Calculations on the Sc-Co-In compound Sc$_2$CoIn (space group #123) with r2SCAN yield a density of states within about 0.2 eV of the Fermi level of 0.427 states/eV per atom, a mean Fermi velocity of 4.690 10⁵ m/s, a spin polarisation near the Fermi level of -2.35 % and a largest spin moment on one atom of 1.550 μB. Calculations on WP2 (space group Cmc21) (+1% biaxial strain in the (001) plane) with r2SCAN+SOC yield a density of states within about 0.2 eV of the Fermi level of 0.181 states/eV per atom, an energy relative to the unstrained cell of 3.823 meV/atom and a mean in-plane stress, positive in tension of 4.037 GPa. Calculations on Hf2Si3C5 (space group I-4m2) with LDA yield a density of states within about 0.2 eV of the Fermi level of 0.091 states/eV per atom. With PBEsol, we obtain for the Ir-Cu-Zn compound Ir$_2$CuZn$_5$ (space group #139) (fixed Ni$_2$CuZn$_5$ cell) a density of states within about 0.2 eV of the Fermi level of 0.378 states/eV per atom. With PBEsol, we obtain for La$_2$Al$_3$Si (lanthanum aluminum silicide) (space group #25) (remark: doubtful) a density of states within about 0.2 eV of the Fermi level of 0.396 states/eV per atom. With LDA, we obtain for La$_2$TlTe (lanthanum thallium telluride) (space group #63) a density of states within about 0.2 eV of the Fermi level of 0.773 states/eV per atom. Calculations on Fe$_3$Ag$_3$O$_4$ (iron silver oxide) (space group #166) (fixed Ag$_3$Au$_3$O$_4$ cell) with LDA yield a density of states within about 0.2 eV of the Fermi level of 1.247 states/eV per atom, a spin polarisation near the Fermi level of -95.67 % and a largest spin moment on one atom of 3.218 μB. With HSE06, we obtain for the Nb-V-Al compound Nb$_6$VAl (space group #65) a density of states within about 0.2 eV of the Fermi level of 0.788 states/eV per atom. Calculations on Ti6SiAs (space group Pm-3) with HSE06 yield a density of states within about 0.2 eV of the Fermi level of 1.062 states/eV per atom. With TM, we obtain for W3Rh (space group Pm-3n) a density of states within about 0.2 eV of the Fermi level of 1.117 states/eV per atom. With MS-PBEl, we obtain for Ba4GeP (space group P4/mmm) a density of states within about 0.2 eV of the Fermi level of 0.632 states/eV per atom. With r2SCAN, we obtain for Ti4Pt (space group R-3m) a density of states within about 0.2 eV of the Fermi level of 1.240 states/eV per atom, a Drude plasma energy (mean over directions) of 3.653 eV, a Drude plasma energy (in the basal plane) of 3.901 eV, a resistivity times mean free path, ρλ (mean over directions) of 10.63 10⁻¹⁶ Ω m², a resistivity times mean free path, ρλ (in the basal plane) of 8.996 10⁻¹⁶ Ω m² and a resistivity times mean free path, ρλ (along c) of 16.72 10⁻¹⁶ Ω m². Calculations on Ta$_4$N$_3$ (tantalum nitride) (space group #139) with SG4 yield a density of states within about 0.2 eV of the Fermi level of 0.327 states/eV per atom. With PBEsol, we obtain for the Mn-Fe-Al compound MnFeAl$_2$ (space group #123) ((100)-plane biaxial strain: +1%) a density of states within about 0.2 eV of the Fermi level of 0.832 states/eV per atom, a mean Fermi velocity of 2.554 10⁵ m/s, a spin polarisation near the Fermi level of -56.97 %, a largest spin moment on one atom of 2.213 μB, an energy relative to the unstrained cell of 2.265 meV/atom and a mean in-plane stress, positive in tension of 2.790 GPa. With optB88-vdW, we obtain for Hf2ZnGa (space group P4/mmm) a density of states within about 0.2 eV of the Fermi level of 0.721 states/eV per atom and a mean Fermi velocity of 3.770 10⁵ m/s. With WC, we obtain for YHf$_2$N$_3$ (yttrium hafnium nitride) (space group #164) (+1% [0001] uniaxial strain) a density of states within about 0.2 eV of the Fermi level of 0.255 states/eV per atom. Calculations on MoGeO$_2$ (space group #12) ((010)-plane biaxial strain: -3%) with LDA+SOC yield a density of states within about 0.2 eV of the Fermi level of 0.345 states/eV per atom and a mean Fermi velocity of 6.066 10⁵ m/s. With HSE06, we obtain for LaSc2In3 (space group P4/mmm) a density of states within about 0.2 eV of the Fermi level of 0.471 states/eV per atom. With LDA, we obtain for ordered In$_{0.75}$Ga$_{0.25}$Bi (space group #121) a density of states within about 0.2 eV of the Fermi level of 0.082 states/eV per atom. With HSE06, we obtain for the Zr-Cu-Hg compound ZrCu$_2$Hg (space group #225) (fixed ZrCu$_2$Zn cell) a density of states within about 0.2 eV of the Fermi level of 0.245 states/eV per atom and a mean Fermi velocity of 7.087 10⁵ m/s. With WC, we obtain for TaAu (space group P4/nmm) a density of states within about 0.2 eV of the Fermi level of 0.787 states/eV per atom and a mean Fermi velocity of 5.061 10⁵ m/s. Calculations on BaCoNiAs2 (space group I-4m2) with HSE06 (remark: doubtful: it relaxed to a cell whose proportions differ from the given one's by over 8%) yield a density of states within about 0.2 eV of the Fermi level of 0.405 states/eV per atom, a spin polarisation near the Fermi level of 7.29 %, a shear modulus (Hill average) of 38.24 GPa, a Young's modulus (Hill average) of 94.88 GPa, an elastic constant C11 of 138.6 GPa and an elastic constant C12 of 8.15 GPa. Calculations on Pd5Pb (space group R32) with HSE06 yield a density of states within about 0.2 eV of the Fermi level of 0.411 states/eV per atom. With r2SCAN, we obtain for Ti$_2$FeB$_6$ (titanium iron boride) (space group #166) a density of states within about 0.2 eV of the Fermi level of 0.317 states/eV per atom, a spin polarisation near the Fermi level of 48.35 % and a largest spin moment on one atom of 3.169 μB. Calculations on the Nb-Ru-Mo compound NbRu$_2$Mo$_5$ (space group #139) with MS-PBEl yield a density of states within about 0.2 eV of the Fermi level of 1.190 states/eV per atom. Calculations on the Sr-Pd compound Sr$_2$Pd$_3$ (space group #71) with HISS yield a density of states within about 0.2 eV of the Fermi level of 0.275 states/eV per atom. With AM05, we obtain for CrB-type YSi (space group Cmcm) (+1.6% uniaxial strain along [100], other dimensions held) a density of states within about 0.2 eV of the Fermi level of 0.536 states/eV per atom and a mean Fermi velocity of 4.334 10⁵ m/s. With HSE06, we obtain for CaPtGe (calcium platinum germanide) (space group #194) a density of states within about 0.2 eV of the Fermi level of 0.457 states/eV per atom. Calculations on CaFe$_2$Si$_2$ (calcium iron silicide) (space group #139) (-1% [100] uniaxial strain) with r2SCAN yield a density of states within about 0.2 eV of the Fermi level of 0.427 states/eV per atom, a spin polarisation near the Fermi level of 44.60 %, a largest spin moment on one atom of 2.257 μB, an energy relative to the unstrained cell of 0.294 meV/atom and a uniaxial stress, positive in tension of -0.745 GPa. Calculations on the Zr-Pt-Ni compound ZrPt$_2$Ni (space group #123) with WC yield a density of states within about 0.2 eV of the Fermi level of 0.273 states/eV per atom and a mean Fermi velocity of 2.633 10⁵ m/s. Calculations on Co$_2$GaGe (cobalt gallium germanide) (space group #225) (+4.5% biaxial (001) strain at constant perpendicular cell length) with rev-vdW-DF2 yield a density of states within about 0.2 eV of the Fermi level of 0.477 states/eV per atom, a mean Fermi velocity of 4.186 10⁵ m/s, a spin polarisation near the Fermi level of 26.33 %, a largest spin moment on one atom of 0.671 μB, an energy relative to the unstrained cell of 50.02 meV/atom and a mean in-plane stress, positive in tension of 13.53 GPa. Calculations on ScV$_2$N$_3$ (scandium vanadium nitride) (space group #71) (fixed ScTi$_2$N$_3$ cell) with PBEsol yield a density of states within about 0.2 eV of the Fermi level of 0.681 states/eV per atom, a Drude plasma energy (mean over directions) of 4.574 eV and a resistivity times mean free path, ρλ (mean over directions) of 8.428 10⁻¹⁶ Ω m².